Computed values

formula	system	method	remark	result
amorphous mixed oxide of indium, gallium and zinc in the atomic proportions 3:1:1	O atom (bonded to 3 In; 3.61 Å from the defect) at an O vacancy holding one H (charge -1; as H on metal; the missing O was bonded to 3 In and 1 Zn; nearest metals In at 2.0 Å, Zn at 2.2 Å, In at 2.3 Å, In at 2.3 Å and Ga at 3.0 Å)	HSE06 on r2SCAN geometries	such values missed their lab check; a learned potential made the glass; it may ionize in a larger cell; metals trap two of the electrons, and in HSE06 such forms are almost never as stable as charge +1; includes a lasting rearrangement of the glass	¹⁷O NMR quadrupolar coupling parameter C_Q 3.55 MHz
amorphous In-Zn-O with In:Zn = 2:1	O atom (bonded to 3 In and 1 Zn; 2.72 Å from the defect) at interstitial H (charge -1; as H on metal; nearest metals In at 1.8 Å, In at 1.9 Å, Zn at 2.6 Å, In at 3.2 Å and Zn at 3.5 Å)	DFT (r2SCAN)	such values missed their lab check; a learned potential made the glass; usually not the lowest form at this charge	¹⁷O NMR quadrupolar coupling parameter C_Q 4.16 MHz; asymmetry parameter of the nuclear quadrupole interaction 0.15
amorphous Ga-Zn-O with Ga:Zn = 1:1	O atom (bonded to 1 Ga and 2 Zn; 3.45 Å from the defect) at interstitial H (charge -1; as H on metal; nearest metals Zn at 1.6 Å, Zn at 1.8 Å, Ga at 2.9 Å, Zn at 3.2 Å and Zn at 3.3 Å)	HSE06 on r2SCAN geometries	such values missed their lab check; a learned potential made the glass; usually not the lowest form at this charge	¹⁷O NMR quadrupolar coupling parameter C_Q 4.38 MHz
amorphous In-Ga-Zn oxide (In:Ga:Zn = 1:4:1)	O atom (bonded to 3 Ga; 2.85 Å from the defect) at interstitial H (charge +1; as a hydroxyl; nearest metals Ga at 2.5 Å, Ga at 2.6 Å, Ga at 2.6 Å, Ga at 3.1 Å and Ga at 3.2 Å)	LAK on r2SCAN geometries	such values missed their lab check; a learned potential made the glass	¹⁷O NMR quadrupolar coupling parameter C_Q 4.69 MHz
a-InGaZnO4 (low density, 4.75 g/cc)	O atom (bonded to 1 In and 2 Ga; 3.70 Å from the defect) at an O vacancy (charge +2; the missing O was bonded to 2 In and 1 Ga; nearest metals Ga at 2.1 Å, In at 2.3 Å, In at 3.2 Å, In at 3.2 Å and Zn at 4.0 Å)	LAK on r2SCAN geometries	such values missed their lab check; a learned potential made the glass; includes a lasting rearrangement of the glass	¹⁷O NMR quadrupolar coupling parameter C_Q 3.00 MHz
amorphous In-Zn-O with In:Zn = 1:2	O atom (bonded to 1 In and 3 Zn at 1.92 to 2.22 Å), defect-free, quenched sample 6	LAK on r2SCAN geometries	such values missed their lab check; a learned potential made the glass	¹⁷O NMR quadrupolar coupling parameter C_Q -1.97 MHz
amorphous In-Ga-O with In:Ga = 1:1	O atom (bonded to 4 In at 2.12 to 2.21 Å), defect-free, quenched sample 5	LAK on r2SCAN geometries	such values missed their lab check; a learned potential made the glass	¹⁷O NMR quadrupolar coupling parameter C_Q 1.49 MHz
amorphous mixed oxide of indium, gallium and zinc in the atomic proportions 2:3:1	O atom (bonded to 2 In and 1 Ga at 1.79 to 2.19 Å), defect-free, quenched sample 7	r2SCAN with semicore states	such values missed their lab check; a learned potential made the glass	¹⁷O NMR quadrupolar coupling parameter C_Q 6.20 MHz
amorphous In-Ga oxide (In:Ga = 3:1)	O atom (bonded to 4 In; 3.34 Å from the defect) at an O vacancy (charge +2; the missing O was bonded to 3 In and 1 Ga; nearest metals In at 2.1 Å, Ga at 2.4 Å, In at 2.5 Å, In at 2.7 Å and Ga at 3.3 Å)	DFT (r2SCAN)	such values missed their lab check; a learned potential made the glass	¹⁷O NMR quadrupolar coupling parameter C_Q -2.34 MHz; asymmetry parameter of the nuclear quadrupole interaction 0.27
amorphous In-Ga-O with In:Ga = 2:1	O atom (bonded to 4 In; 3.44 Å from the defect) at an O vacancy (charge 0; the missing O was bonded to 1 In and 2 Ga; nearest metals In at 1.5 Å, Ga at 1.9 Å, In at 3.2 Å, Ga at 3.2 Å and Ga at 3.4 Å)	LAK on r2SCAN geometries	such values missed their lab check; a learned potential made the glass; includes a lasting rearrangement of the glass	¹⁷O NMR quadrupolar coupling parameter C_Q 0.73 MHz
amorphous Ga-Zn-O with Ga:Zn = 5:1	O atom (bonded to 3 Ga and 1 Zn; 3.66 Å from the defect) at an O vacancy with one H 2.4 Å away (charge -1; as H on metal; the missing O was bonded to 3 Ga; the metals nearest to the vacant site are Ga at 1.5 Å, Ga at 1.7 Å, Ga at 2.1 Å, Ga at 3.1 Å and Zn at 3.4 Å)	DFT (r2SCAN)	such values missed their lab check; a learned potential made the glass; metals trap two of the electrons; the sign means little, as η is near 1	¹⁷O NMR quadrupolar coupling parameter C_Q 1.39 MHz; asymmetry parameter of the nuclear quadrupole interaction 0.98
amorphous Ga-Zn oxide (Ga:Zn = 2:1)	O atom (bonded to 2 Ga and 1 Zn; 3.81 Å from the defect) at interstitial H (charge -1; as a hydroxyl; nearest metals Ga at 2.4 Å, Zn at 2.5 Å, Zn at 2.7 Å, Ga at 3.2 Å and Ga at 3.2 Å)	LAK on r2SCAN geometries	such values missed their lab check; a learned potential made the glass; metals trap two of the electrons	¹⁷O NMR quadrupolar coupling parameter C_Q 4.66 MHz
amorphous mixed oxide of indium, gallium and zinc in the atomic proportions 3:2:1	O atom (bonded to 2 In and 1 Ga; 3.94 Å from the defect) at an O vacancy holding two H (charge 0; as two H on metals; the missing O was bonded to 3 In and 1 Ga; nearest metals In at 2.1 Å, Ga at 2.2 Å, In at 2.4 Å, In at 2.4 Å and Ga at 3.7 Å)	DFT (r2SCAN)	such values missed their lab check; a learned potential made the glass	¹⁷O NMR quadrupolar coupling parameter C_Q 4.35 MHz; asymmetry parameter of the nuclear quadrupole interaction 0.30
amorphous mixed oxide of indium, gallium and zinc in the atomic proportions 1:2:1	O atom (bonded to 2 Ga and 1 Zn; 3.25 Å from the defect) at an O vacancy holding one H (charge +1; as H on metal; the missing O was bonded to 2 Ga and 1 Zn; nearest metals Ga at 1.6 Å, Zn at 2.6 Å, Ga at 2.7 Å, Ga at 2.9 Å and Ga at 3.1 Å)	HSE06 on r2SCAN geometries	such values missed their lab check; a learned potential made the glass	¹⁷O NMR quadrupolar coupling parameter C_Q 5.65 MHz
amorphous In-Zn-O with In:Zn = 5:1	O atom (bonded to 4 In and 1 Zn; 3.06 Å from the defect) at interstitial H (charge +1; as a hydroxyl; nearest metals Zn at 2.4 Å, In at 2.6 Å, Zn at 2.7 Å, In at 2.7 Å and In at 2.8 Å)	LAK on r2SCAN geometries	such values missed their lab check; a learned potential made the glass	¹⁷O NMR quadrupolar coupling parameter C_Q -1.89 MHz
amorphous mixed oxide of indium, gallium and zinc in the atomic proportions 10:1:1	O atom (bonded to 3 In and 1 Zn; 3.29 Å from the defect) at an O vacancy holding one H (charge -1; as H on metal; the missing O was bonded to 4 In; nearest metals In at 2.0 Å, In at 2.5 Å, In at 2.5 Å, Ga at 2.7 Å and In at 3.2 Å)	DFT (r2SCAN)	such values missed their lab check; a learned potential made the glass; it may ionize in a larger cell; metals trap two of the electrons, and in HSE06 such forms are almost never as stable as charge +1; includes a lasting rearrangement of the glass; the sign means little, as η is near 1	¹⁷O NMR quadrupolar coupling parameter C_Q -2.06 MHz; asymmetry parameter of the nuclear quadrupole interaction 0.93
amorphous Ga-Zn-O with Ga:Zn = 1:5	O atom (bonded to 1 Ga and 3 Zn; 3.59 Å from the defect) at an O vacancy (charge +2; the missing O was bonded to 4 Zn; nearest metals Zn at 2.0 Å, Zn at 2.2 Å, Zn at 2.6 Å, Zn at 2.9 Å and Zn at 3.3 Å)	LAK on r2SCAN geometries	such values missed their lab check; a learned potential made the glass	¹⁷O NMR quadrupolar coupling parameter C_Q 1.66 MHz
amorphous In-Ga oxide (In:Ga = 1:2)	O atom (bonded to 1 In and 3 Ga; 3.48 Å from the defect) at an O vacancy (charge +2; the missing O was bonded to 1 In and 2 Ga; nearest metals Ga at 1.7 Å, Ga at 2.0 Å, In at 2.5 Å, Ga at 3.0 Å and Ga at 3.0 Å)	HSE06 on r2SCAN geometries	such values missed their lab check; a learned potential made the glass	¹⁷O NMR quadrupolar coupling parameter C_Q 1.71 MHz
amorphous In-Ga-O with In:Ga = 1:5	O atom (neighbours Ga at 1.84 Å (which has 4 O), Ga at 1.85 Å (4 O), Ga at 1.97 Å (5 O); 2.57 Å from the defect) at an O vacancy holding one H (charge +1; as H on metal; the missing O was bonded to 3 Ga; nearest metals Ga at 2.0 Å, Ga at 2.1 Å, Ga at 2.2 Å, In at 3.5 Å and In at 3.7 Å)	HSE06 on r2SCAN geometries	such values missed their lab check; a learned potential made the glass	¹⁷O NMR quadrupolar coupling parameter C_Q 6.26 MHz; asymmetry parameter of the nuclear quadrupole interaction 0.77
Ga2O3 (amorphous)	O atom (bonded to 3 Ga; 2.78 Å from the defect) at an O vacancy (charge +2; the missing O was bonded to 3 Ga; nearest metals Ga at 1.6 Å, Ga at 2.5 Å, Ga at 2.7 Å, Ga at 3.2 Å and Ga at 3.3 Å)	HSE06 on r2SCAN geometries	such values missed their lab check; a learned potential made the glass	¹⁷O NMR quadrupolar coupling parameter C_Q 5.84 MHz
amorphous In-Zn oxide (In:Zn = 1:5)	O atom (bonded to 4 Zn at 1.93 to 2.04 Å), defect-free, quenched sample 3	LAK on r2SCAN geometries	such values missed their lab check; a learned potential made the glass	¹⁷O NMR quadrupolar coupling parameter C_Q 1.69 MHz
amorphous mixed oxide of indium, gallium and zinc in the atomic proportions 4:1:1	O atom (bonded to 2 In and 1 Ga at 1.91 to 2.13 Å), defect-free, quenched sample 5	LAK on r2SCAN geometries	such values missed their lab check; a learned potential made the glass	¹⁷O NMR quadrupolar coupling parameter C_Q 4.88 MHz